Computed values

Task: estimate the r²SCAN result for the (11$\bar{2}$0) surface plane of wurtzite gallium arsenide (P6$_{3}$mc, #186) (4.1 Å film).
Answer: electron affinity 3.68 eV
Experiment gives GaAs (F-43m) an electron affinity of 4.07 eV (300 K).

Q: What does HSE06 give for a 2D sheet of lead bromide?
A: The electron affinity is 4.08 eV.

Task: estimate the PBEsol result for the (110) surface plane of chalcopyrite BeSnP$_{2}$ (7.6 Å film).
Answer: electron affinity 4.65 eV

Q: What does RPBE give for the (010) surface plane of m-hafnium oxide (5.2 Å film)?
A: The electron affinity is 1.26 eV.
In the lab, HfO2 (phase not stated) shows an electron affinity of 2.7 eV.

Task: estimate the HSE06@PBE result for the (11$\bar{2}$0) surface plane of trigonal SnSi$_{3}$C$_{4}$ (P3m1, #156) (8.0 Å film).
Answer: electron affinity 4.43 eV

Task: estimate the PW91 result for a sheet of MoSe2.
Answer: electron affinity 3.78 eV

Task: estimate the PBEsol result for the (11-20) surface of Ge3Si (P3m1) (7.9 Å film, hydrogen-capped).
Answer: electron affinity 3.32 eV

Q: What does PBE+D3 give for the (11$\bar{2}$0) surface plane of rhombohedral InAlZnO$_{4}$ (R3m, #160) (6.6 Å film)?
A: The electron affinity is 4.58 eV.

Q: What does PBE+D3(BJ) give for a 2D sheet of monoclinic BiSbS$_{3}$ (C2/m, #12) (1 layer)?
A: The electron affinity is 5.06 eV.

Task: estimate the revPBE+D3(BJ) result for a 2D sheet of rhombohedral InGaSeTe (R3m, #160) (2 layers) (remark: doubtful).
Answer: electron affinity 3.57 eV

Task: estimate the LDA result for a 2D sheet of Zr$_{2}$Sn$_{2}$SeS$_{7}$.
Answer: electron affinity 6.46 eV

Q: What does LDA give for the (11-20) surface of GaAl2PAs2 (P3m1) (7.9 Å film)?
A: The electron affinity is 4.35 eV.